{"compound": "PtNi2Cu3", "space_group": "P-6m2", "method": "EAM (force field)", "incompressibility [GPa]": 140}
{"compound": "CaCsRbH4", "space_group": "I4mm", "method": "evGW0@r2SCAN", "calculated direct band gap [eV]": 6.194}
{"compound": "Sc2Se2Te", "space_group": "Immm", "method": "HISS", "calculated band gap [eV]": 1.9}
{"compound": "IrRh2Pt", "space_group": "I-4m2", "method": "TM", "E_f [eV atom⁻¹]": 0.0}
{"compound": "NiZn5O6", "space_group": "C2/m", "method": "rigid-ion Morse (force field)", "incompressibility [GPa]": 191}
{"compound": "Rb4HClBr2", "space_group": "P2/m", "method": "r2SCAN+rVV10", "E_f [eV atom⁻¹]": -1.7}
{"compound": "ZnNiAgSr", "space_group": "R3m", "system": "fixed SrIrNiZn cell", "method": "PBEsol", "density of electronic states g(E) within roughly 0.2 eV on either side of the Fermi level [states/eV per atom]": 0.472, "average electron speed at the Fermi level [10⁵ m/s]": 4.859, "intraband plasma frequency ω_p (isotropic average) [eV]": 4.197, "ab-plane unscreened plasma frequency [eV]": 4.897, "ħω_p,c [eV]": 2.213, "bulk resistivity × MFP, directional mean [10⁻¹⁶ Ω m²]": 16.89}
{"compound": "Ca5Ag", "space_group": "P4/mmm", "method": "LDA", "density of electronic states g(E) within roughly 0.4 eV on either side of the Fermi level [states/eV per atom]": 1.026}